Computed values

Within r2SCAN, Ag5InF8 (C2/m) is found to have an electron effective mass of 0.49 m₀.
C16H11ClO (P1) (-1% biaxial strain in the (001) plane) was studied in r²SCAN+D3(BJ)-ATM (remark: doubtful), where its electron effective mass equals 6.02 m₀.
Na2GeSSe2 (Cmc21) was studied in PBEsol, where its electron effective mass equals 0.34 m₀.
Mg2 Pb5 S5 Se2 (R3m, No. 160) was studied in HSE06, where its electron effective mass equals 0.31 m₀.
C16H6S6 (C2/c, No. 15) was studied in rVV10 (remark: doubtful), where its electron effective mass equals 2.82 m₀.
InSnCrCl6 (P3) was studied in rVV10, where its electron effective mass equals 1.69 m₀.
cotunnite-type CdF2 (+3% isotropic strain within the (010) plane) was studied in GLLB-SC, where its electron effective mass equals 0.45 m₀. Experimentally, unstrained CdF2 (Fm-3m) has an electron mass of 0.4 m_e.
Bi2 Mg1 O4 (C2/m, No. 12) (at p = 6 GPa) was studied in GAM, where its electron effective mass equals 0.75 m₀.
CaMgTi4O10 (Amm2) (-1% uniaxial strain along [001]) was studied in HSE06 (remark: doubtful), where its electron effective mass equals 1.25 m₀.
Within PBEsol, Hg1 Li2 S3 Se1 Si1 (Cm, No. 8) is found to have an electron effective mass of 0.22 m₀.
Within PBEsol, Mg1 Se1 Te2 Zn2 (P3m1, No. 156) is found to have an electron effective mass of 0.10 m₀.
H16 O4 P2 Si6 (P-1, No. 2) was studied in vdW-DF3-opt1, where its electron effective mass equals 0.68 m₀.
C10H10Cl2HgN6O2 (P-1, No. 2) (at p = 6 GPa) was studied in rVV10, where its electron effective mass equals 4.05 m₀.
Pt3 S8 Sn1 (C2/m, No. 12) was studied in optB88-vdW, where its electron effective mass equals 0.46 m₀.
Within MS0, C1 Cl1 F3 (Cmc2_1, No. 36) (at p = 3 GPa) is found to have an electron effective mass of 2.45 m₀.
Within PBEsol, Al7PAs6 (R3m) is found to have an electron effective mass of 0.32 m₀.